Task: estimate the ωB97M-V/SMD//B3LYP-D4 result for the second transition state in the aqueous cleavage of the Si-O bond of Si(OH)3-OSi(OH)3 (a cluster model of SiO2) by acid hydrolysis with H3O⁺ (1 further explicit water, etchant at 1 mol/L, associative path; at this point: Si-O breaks and H transfer).
Answer: Si-O Wiberg bond order (bond to the leaving group) 0.22, intrinsic atomic orbital charge on the central Si 1.93 e and intrinsic atomic orbital charge on the leaving O -0.84 e

Task: estimate the r2SCAN-D4//ωB97X-D3(BJ) result for the gas-phase dissociative electron attachment e⁻ + MoCp(NH2) → MoCp + NH2⁻ (remark: not checked against measurements).
Answer: thermochemical threshold energy at 0 K 3.55 eV

Task: estimate the DD-RSH-CAM result for a Cr substitutional on Zr in Pb2ZrTiO6 [R3m, rhombohedral] (remark: less sure for a partly filled d or f shell; a charge may not be stable; this method missed its lab check).
Answer: transition level above valence band (+2/+1) 0.34 eV, transition level below conduction band (+2/+1) 4.05 eV, transition level above valence band (+1/0) 0.41 eV, transition level below conduction band (+1/0) 3.98 eV, transition level above valence band (0/-1) 0.52 eV and transition level below conduction band (0/-1) 3.87 eV

Task: estimate the RPBE on rescaled r2SCAN geometries result for a freestanding 1.84 nm thick membrane with (010) surface orientation, made of NiSi [Pnma, orthorhombic] (11 layers of atoms, upper face decorated with ordered nitrogen adatoms (3.5 nm⁻²), J ∥ [001], T = 300 K) (remark: not checked against measurements).
Answer: ballistic conductance per width 7.88 G₀/nm, ballistic conductance per cross-sectional area 0.327 ×10¹⁵ S/m², ratio to the bulk's ballistic conductance per area 0.668, ratio to the bulk's conductivity (at the same constant relaxation time) 0.416 and ratio to the clean film's ballistic conductance (along the same crystal direction) 0.778

Task: estimate the HISS result for an O vacancy near an interface of the HfO2/SiO2/Si(001) stack (0.2 Å into the Si from interface 4, the lower (001) face of Si against SiO2, at a site bonded to 2 Si) (remark: one site in one model; the same calculation in HSE06 missed its lab check).
Answer: effective correlation energy U (charge -1) -1.29 eV

Task: estimate the r2SCAN+rVV10 result for one H2O molecule in amorphous InGaZnO4 (at one cell's lowest site, centred 2.01 Å from the nearest atom of the undisturbed glass, closest contact H to O 1.46 Å, at rest) (remark: a learned potential made the glass; for the intact gas, which may also react with the glass).
Answer: harmonic wavenumber of the guest with the glass held still (highest mode) 2920 cm-1, harmonic wavenumber of the guest with the glass held still (2nd highest mode) 2630 cm-1, harmonic wavenumber of the guest with the glass held still (3rd highest mode) 1500 cm-1, harmonic wavenumber of the guest with the glass held still (4th highest mode) 1130 cm-1, harmonic wavenumber of the guest with the glass held still (5th highest mode) 980 cm-1 and harmonic wavenumber of the guest with the glass held still (6th highest mode) 890 cm-1

Task: estimate the r2SCAN result for an O atom (bonded to 2 In and 2 Zn; 2.91 Å from the defect) at an O vacancy holding one H (charge -1; as H on metal; the missing O was bonded to 3 In; nearest metals In at 1.5 Å, In at 2.2 Å, Ga at 2.5 Å, In at 2.7 Å and In at 3.5 Å) in amorphous indium gallium zinc oxide with an atomic ratio of In:Ga:Zn = 3:1:2 (remark: not checked against measurements; a learned potential made the glass; it may ionize in a larger cell; metals trap two of the electrons, and in HSE06 such forms are almost never as stable as charge +1; includes a lasting rearrangement of the glass; without the cell's charged background, about 0.2 eV higher per unit of positive charge; with the core hole its sign may differ).
Answer: initial-state O 1s binding-energy shift (relative to its element's mean in the defect-free film) 0.06 eV and initial-state O 1s binding-energy shift (relative to the same atom without the defect) -0.01 eV

Q: What does ωB97M-V//ωB97X-D3(BJ) give for the gas-phase dissociation CoH(CO)⁺ → CoH + CO⁺ (remark: not checked against measurements; the double hybrid and the other functionals disagree; a ground state's spin is unsure)?
A: The dissociation energy at 0 K is 7.31 eV.

Task: estimate the r2SCAN+rVV10 result for an isolated slab with 5 metal-atom layers built from bulk P21/c Hf0.5Zr0.5O2 in the (-111) orientation (Hf and Zr occupying alternate planes, 2×1 surface unit cell, adsorbate-free) (remark: not checked against measurements).
Answer: mean bond length in cation layer 1 (counted from the surface, mean of both faces) 2.115 Å, mean bond length in cation layer 2 (counted from the surface, mean of both faces) 2.135 Å and mean bond length in cation layer 3 (counted from the surface, mean of both faces) 2.133 Å

Q: What does RPBE//rev-vdW-DF2 give for the reaction Mo((CH3)3CN)2Cl2* → Mo((CH3)3CN)Cl2* + (CH3)3CN* on Mo(110) (remark: this method puts whole depositions too far uphill; a bond is so stretched that an adsorbate may be little more than its pieces)?
A: The reaction energy (each species adsorbed separately) is -0.51 eV.

Task: estimate the a collision-limit estimate on ωB97M-V//PBE0-D3(BJ) result for the gas-phase reaction AlH3(NEtMe2) → AlH2(NEtMe2) + H (remark: not checked against measurements).
Answer: log10 of an upper bound on the high-pressure rate constant in s⁻¹ (200 °C) -25.2, log10 of an upper bound on the high-pressure rate constant in s⁻¹ (300 °C) -17.8 and log10 of an upper bound on the high-pressure rate constant in s⁻¹ (400 °C) -12.7

Task: estimate the HSE06+rVV10 on r2SCAN+rVV10 geometries result for Zr adatom on freestanding 1H-MoS2 (monolayer) with one Mo atom substituted by Nb (remark: the same calculation in r2SCAN+rVV10 missed its lab check).
Answer: energy relative to the free atom (at the transition state for passing through) -1.94 eV and energy relative to an adatom on the pristine sheet (at the transition state for passing through) 1.19 eV